crystal; symmetry; case; method; remark; formation energy per atom [eV atom⁻¹]; measured
AgInTe2; Pmn21; -; DFT-PBEsol; -; -0.17; AgInTe2 (I-42d): formation enthalpy = -123 kJ/mol
Pd2AgZn; P4/mmm; -; MACE-MPA-0 (machine-learned potential); -; -0.35; -
B2 Co3 Sc1; P6/mmm; -; DFT-PBEsol; -; -0.61; -
ordered BaZn0.5Hg0.5O2; P2/m; 1:1 superlattice; SevenNet-l3i5 (machine-learned potential); -; -1.78; -
Bi1 In8 Sb1; P-3m1; 1:1 superlattice; DFT-r2SCAN; -; 0.06; -
ordered InBr0.5Cl0.5; Pmmm; 3:3 superlattice; DFT-r2SCAN; doubtful: it includes the strain energy of another functional's geometry; -0.84; -
Ba2AuAs; Fm-3m; -; SevenNet-0 (machine-learned potential); -; -0.97; -
AlB2-type TiB2; P6/mmm; -; AM05; -; -1.13; formation enthalpy = -323.8 kJ/mol, or -1.119 eV/atom (298 K)
ordered Hf0.5Zr0.5S0.5Se1.5; Pm; -; LAK; doubtful: it includes the strain energy of another functional's geometry; -1.56; -
Ta2 Ti1 W1; P4/mmm; -; r2SCAN+SOC; -; 0.01; -
C1 Hf1 Si1 Ti1; Pm; -; SevenNet-l3i5 (machine-learned potential); -; -0.79; -
Hf2SiGeO8; I-4m2; 1 + 1 superlattice; DFT-HSE06; -; -3.07; -